Computed values

Ni at the Σ11 (332)[1-10] symmetric tilt grain boundary in bcc Mo, Γ = 1/0.93 atoms/nm²
functional: r²SCAN
remark: this method missed its lab check
ΔE_seg for the most stable segregation site, bulk Mo substitutional reference (negative = attractive): -1.54 eV

Ta2AlC (tantalum aluminum carbide) (No. 194), vacancy-mediated Sc diffusion, starting from Sc_Al + V_Al, lowest-energy pair with Sc moved to the Ta site
functional: r²SCAN
m_Sc at the TS: 0 μB
defect relaxation volume in the saddle-point configuration: 7.1 Å3
minimum Sc-Ta distance at the transition state: 2.67 angstrom
minimum Sc-Al distance at the transition state: 2.68 angstrom

pristine ruthenium (0001) substrate, C atom (bonded to 2 H, N and C; one of 8 alike) of intact adsorbed Hf(NEt2)4, 0.63 nm⁻² coverage
functional: r2SCAN ΔSCF on r2SCAN+rVV10 geometries
remark: its lab check passed, but had no case like this
C 1s binding energy (referenced to the Fermi level, calibrated to one measured line): 285.57 eV

substitutional C on the Si site near the Al2O3/4H-SiC(0001) interface, 4H-SiC (0001) (Si face) against Al2O3, interface 1, 1.0 Å deep on the 4H-SiC side, C_3O_1 site
functional: r²SCAN
remark: one site in one model; includes a wider rearrangement of the stack; the same calculation in HSE06 missed its lab check
effective correlation energy U_eff at charge state +1: 0.04 eV
effective correlation energy U_eff at charge state 0: 3.50 eV